First-principles data

## θ-Al<sub>2</sub>O<sub>3</sub> in C2/m, hafnium substitutional on aluminum (Hf<sub>Al</sub>), charge 0, spin 1/2, on the Al site with 6 O at a mean 1.93 Å, about Cs symmetry, nucleus: O with 3 Al at 1.80 to 1.99 Å and 1 Hf at 2.25 Å, 2.25 Å from the atom with the most spin, mean of 2 alike
DFT-HSE06 results
¹⁷O isotropic hyperfine coupling constant: -13.0 MHz
uniaxial hyperfine constant b of the oxygen-17 nucleus (A∥ = a + 2b): -1.19 MHz
e²qQ/h for ¹⁷O: 1.36 MHz
η: 0.88
atomic spin population (Voronoi partitioning): 0.018 electrons
PAW-sphere s spin population of the atom: 0.001 electrons

## m-HfO<sub>2</sub>, lutetium–carbon defect pair (Lu<sub>Hf</sub>–C<sub>O</sub>), charge +2, spin 1/2, on the O site with 3 Hf at a mean 2.08 Å, about C1 symmetry, nucleus: O with 4 Hf at 2.12 to 2.28 Å, 2.56 Å from the atom with the most spin
DD-PBE0 on HSE06 geometries results
¹⁷O isotropic hyperfine coupling constant: -9.27 MHz
uniaxial hyperfine constant b of the oxygen-17 nucleus (A∥ = a + 2b): -2.73 MHz
e²qQ/h for ¹⁷O: -1.11 MHz
atomic spin population (Voronoi partitioning): 0.021 electrons